DFT results

Ti2CSi [Pmc21] by PET-OMat-S (machine-learned potential) => formation energy -0.5 eV/atom
Zn4KAsO3 [P-6m2, hexagonal] by DFT (LDA) (remark: doubtful: it includes the strain energy of another functional's geometry) => formation energy -1.1 eV/atom
Ta2Ti [P-3m1, trigonal] by SevenNet-0 (machine-learned potential) => formation energy 0.0 eV/atom
PtNiGeSi [Pmn2_1, orthorhombic] by MACE-MPA-0 (machine-learned potential) => formation energy -0.5 eV/atom